Simulation summary

According to r2SCAN, Ta$_2$V$_3$Mo$_4$ [C2/m, monoclinic] has a Ta-5d N(E$_F$) per eV per Ta atom of 0.66, a V-3d N(E$_F$) per eV per V atom of 1.15 and a Mo-4d N(E$_F$) per eV per Mo atom of 0.48.